When In3Se4 in R-3m, No. 166 (compare: mixture) is calculated with BEEF-vdW, the DFT formation energy E_form (BEEF-vdW) is -0.488 eV atom⁻¹, the standard deviation σ_BEEF of the formation energy E_f is 0.071 eV atom⁻¹, the spread in the energy relative to the mixture of competing phases is 34 meV/atom and the fraction of the ensemble in which it is lower in energy than the mixture of competing phases is 16 %.
We ran BEEF-vdW on tantalum monoxide in Pm-3m, No. 221 (compare: mixture) and found that its DFT formation energy E_form (BEEF-vdW) is -1.911 eV atom⁻¹, its standard deviation σ_BEEF of the formation energy E_f is 0.235 eV atom⁻¹, its spread in the energy relative to the mixture of competing phases is 38 meV/atom and its fraction of the ensemble in which it is lower in energy than the mixture of competing phases is 24 %.
When BaNi2Ge in Pmmn, No. 59 (compare: mixture) is calculated with BEEF-vdW, the DFT formation energy E_form (BEEF-vdW) is -0.394 eV atom⁻¹, the standard deviation σ_BEEF of the formation energy E_f is 0.078 eV atom⁻¹, the spread in the energy relative to the mixture of competing phases is 30 meV/atom and the fraction of the ensemble in which it is lower in energy than the mixture of competing phases is 64 %.
When Ni2GeSi in P21/m (compare: elements) is calculated with BEEF-vdW, the DFT formation energy E_form (BEEF-vdW) is -0.342 eV atom⁻¹ and the standard deviation σ_BEEF of the formation energy E_f is 0.113 eV atom⁻¹.
We ran BEEF-vdW on Hf5Si3 in P63/mcm, No. 193 (compare: mixture) and found that its DFT formation energy E_form (BEEF-vdW) is -0.722 eV atom⁻¹, its standard deviation σ_BEEF of the formation energy E_f is 0.148 eV atom⁻¹, its spread in the energy relative to the mixture of competing phases is 19 meV/atom and its fraction of the ensemble in which it is lower in energy than the mixture of competing phases is 2 %. Measurements on it find a formation enthalpy of -559 kJ/mol, or -0.724 eV/atom (298 K).
When SrPd2Pt3 in P6/mmm (compare: mixture) is calculated with BEEF-vdW, the DFT formation energy E_form (BEEF-vdW) is -0.530 eV atom⁻¹, the standard deviation σ_BEEF of the formation energy E_f is 0.108 eV atom⁻¹, the spread in the energy relative to the mixture of competing phases is 1 meV/atom and the fraction of the ensemble in which it is lower in energy than the mixture of competing phases is 100 %.
We ran BEEF-vdW on Bi2GeO5 in Cmc21, No. 36 (compare: mixture) and found that its DFT formation energy E_form (BEEF-vdW) is -1.425 eV atom⁻¹, its standard deviation σ_BEEF of the formation energy E_f is 0.173 eV atom⁻¹, its spread in the energy relative to the mixture of competing phases is 16 meV/atom and its fraction of the ensemble in which it is lower in energy than the mixture of competing phases is 26 %.
We ran BEEF-vdW on ZrTi4N in C2/c (compare: mixture) and found that its DFT formation energy E_form (BEEF-vdW) is -0.581 eV atom⁻¹, its standard deviation σ_BEEF of the formation energy E_f is 0.077 eV atom⁻¹, its spread in the energy relative to the mixture of competing phases is 11 meV/atom and its fraction of the ensemble in which it is lower in energy than the mixture of competing phases is 0.00 %.
We ran BEEF-vdW on Fe2CuGe2 in Pmma, No. 51 (compare: mixture) and found that its DFT formation energy E_form (BEEF-vdW) is -0.038 eV atom⁻¹, its standard deviation σ_BEEF of the formation energy E_f is 0.091 eV atom⁻¹, its spread in the energy relative to the mixture of competing phases is 50 meV/atom and its fraction of the ensemble in which it is lower in energy than the mixture of competing phases is 48 %.
We ran BEEF-vdW on lanthanum metaphosphate in C2221, No. 20 (compare: mixture) and found that its DFT formation energy E_form (BEEF-vdW) is -2.515 eV atom⁻¹, its standard deviation σ_BEEF of the formation energy E_f is 0.180 eV atom⁻¹, its spread in the energy relative to the mixture of competing phases is 8 meV/atom and its fraction of the ensemble in which it is lower in energy than the mixture of competing phases is 97 %.
When ZrMoAl in Amm2, No. 38 (compare: mixture) is calculated with BEEF-vdW, the DFT formation energy E_form (BEEF-vdW) is -0.345 eV atom⁻¹, the standard deviation σ_BEEF of the formation energy E_f is 0.020 eV atom⁻¹, the spread in the energy relative to the mixture of competing phases is 16 meV/atom and the fraction of the ensemble in which it is lower in energy than the mixture of competing phases is 16 %.
When GdZrCu4Si4 in P4/mmm, No. 123 (compare: mixture) is calculated with BEEF-vdW, the DFT formation energy E_form (BEEF-vdW) is -0.480 eV atom⁻¹, the standard deviation σ_BEEF of the formation energy E_f is 0.131 eV atom⁻¹, the spread in the energy relative to the mixture of competing phases is 6 meV/atom and the fraction of the ensemble in which it is lower in energy than the mixture of competing phases is 0.00 %.
We ran BEEF-vdW on Y2MgGa2 in P4/mbm (compare: mixture) and found that its DFT formation energy E_form (BEEF-vdW) is -0.552 eV atom⁻¹, its standard deviation σ_BEEF of the formation energy E_f is 0.072 eV atom⁻¹, its spread in the energy relative to the mixture of competing phases is 13 meV/atom and its fraction of the ensemble in which it is lower in energy than the mixture of competing phases is 29 %.
When BaRhSn4 in Cmcm, No. 63 (compare: mixture) is calculated with BEEF-vdW, the DFT formation energy E_form (BEEF-vdW) is -0.483 eV atom⁻¹, the standard deviation σ_BEEF of the formation energy E_f is 0.093 eV atom⁻¹, the spread in the energy relative to the mixture of competing phases is 44 meV/atom and the fraction of the ensemble in which it is lower in energy than the mixture of competing phases is 57 %.
We ran BEEF-vdW on Cu3Si in P63/mmc (compare: mixture) and found that its DFT formation energy E_form (BEEF-vdW) is -0.025 eV atom⁻¹, its standard deviation σ_BEEF of the formation energy E_f is 0.112 eV atom⁻¹, its spread in the energy relative to the mixture of competing phases is 27 meV/atom and its fraction of the ensemble in which it is lower in energy than the mixture of competing phases is 22 %. Experiment gives Cu3Si (phase not stated) a formation enthalpy of -13.6 kJ/mol.
We ran BEEF-vdW on PrNiSb2 in P4/nmm, No. 129 (compare: mixture) and found that its DFT formation energy E_form (BEEF-vdW) is -0.700 eV atom⁻¹, its standard deviation σ_BEEF of the formation energy E_f is 0.132 eV atom⁻¹, its spread in the energy relative to the mixture of competing phases is 46 meV/atom and its fraction of the ensemble in which it is lower in energy than the mixture of competing phases is 58 %.
We ran BEEF-vdW on ScCuSn in P63mc, No. 186 (compare: structure) and found that its DFT formation energy E_form (BEEF-vdW) is -0.503 eV atom⁻¹, its standard deviation σ_BEEF of the formation energy E_f is 0.103 eV atom⁻¹, its ensemble spread of the energy difference from the lower-energy structure in the trial report is 44 meV/atom and its fraction of the ensemble placing it below the lower-energy structure in its trial report is 55 %.
We ran BEEF-vdW on Hf5Si4 in P41212, No. 92 (compare: mixture) and found that its DFT formation energy E_form (BEEF-vdW) is -0.778 eV atom⁻¹, its standard deviation σ_BEEF of the formation energy E_f is 0.165 eV atom⁻¹, its spread in the energy relative to the mixture of competing phases is 16 meV/atom and its fraction of the ensemble in which it is lower in energy than the mixture of competing phases is 29 %.
When Zr3Al3C in Fd-3m, No. 227 (compare: mixture) is calculated with BEEF-vdW, the DFT formation energy E_form (BEEF-vdW) is -0.570 eV atom⁻¹, the standard deviation σ_BEEF of the formation energy E_f is 0.060 eV atom⁻¹, the spread in the energy relative to the mixture of competing phases is 15 meV/atom and the fraction of the ensemble in which it is lower in energy than the mixture of competing phases is 0.00 %.
We ran BEEF-vdW on calcium metaplumbate in Pnma, No. 62 (compare: elements) and found that its DFT formation energy E_form (BEEF-vdW) is -1.769 eV atom⁻¹ and its standard deviation σ_BEEF of the formation energy E_f is 0.252 eV atom⁻¹.
We ran BEEF-vdW on Ca2Rh2Sb in C2/c, No. 15 (compare: mixture) and found that its DFT formation energy E_form (BEEF-vdW) is -0.696 eV atom⁻¹, its standard deviation σ_BEEF of the formation energy E_f is 0.141 eV atom⁻¹, its spread in the energy relative to the mixture of competing phases is 12 meV/atom and its fraction of the ensemble in which it is lower in energy than the mixture of competing phases is 1 %.